{"formula": "bixbyite In2O3", "sg": "Ia-3", "case": "Ti on In's site next to Zn on In's site, charge +1, spin 1/2, on the In site with 6 O at a mean 2.19 Å and the In site with 6 O at a mean 2.19 Å, about C1 symmetry, nucleus: In with 6 O at 2.12 to 2.26 Å, 2.26 Å from the atom with the most spin", "xc": "DD-PBE0 on HSE06 geometries", "remark": "a lower, rearranged state exists", "¹¹⁵In nuclear quadrupole coupling constant [MHz]": 174, "N↑ − N↓ in the atom's Voronoi cell [electrons]": -0.005}
{"formula": "GaInO4Zn", "sg": "P2/m", "case": "gold at the gallium position (Au_Ga), Ga and Zn ordered in rows, charge -1, spin 1/2, about Cs symmetry, nucleus: In with 6 O at 2.15 to 2.22 Å, 3.64 Å from the atom with the most spin, mean of 2 alike", "xc": "PBEsol on HSE06 geometries", "¹¹⁵In nuclear quadrupole coupling constant [MHz]": 158, "N↑ − N↓ in the atom's Voronoi cell [electrons]": 0.001}
{"formula": "monoclinic HfO2", "sg": "P21/c", "case": "tantalum at the hafnium position neighboring indium at the hafnium position (Ta_Hf–In_Hf), charge -1, spin 1/2, about C1 symmetry, nucleus: In with 7 O at 2.11 to 2.41 Å, part of the defect, 3.27 Å from the atom with the most spin", "xc": "PBEsol on HSE06 geometries", "¹¹⁵In nuclear quadrupole coupling constant [MHz]": 77.3, "N↑ − N↓ in the atom's Voronoi cell [electrons]": 0.011}